First-principles data

[PBE] AuFeP [P-62m, no. 189]: theoretical density = 10.23 g/cc, average distance from each atom to its closest neighbor = 2.360 Å, a = 6.817 Å, lattice constant c = 3.434 Å, mean distance between the gold site and the 4 closest atoms = 2.536 Å
[PBEsol] Ga2AlInAsBi3 [Cm, no. 8], +2% uniaxial strain along [010] (remark: doubtful): density of electronic states g(E) within roughly 0.2 eV on either side of the Fermi level = 0.072 states/eV per atom
[mBJ] LuScSi2O7 [C2]: calculated bandgap energy = 6.0 eV
[PBE+D3(BJ)] PdNiTe4 [P2/m, no. 10]: a = 5.074 Å, unit-cell edge length b = 3.929 Å, lattice constant c = 6.867 Å, theoretical density = 8.193 g/cc, average distance from each atom to its closest neighbor = 2.606 Å, lattice parameter β (conventional cell) = 90.34 degrees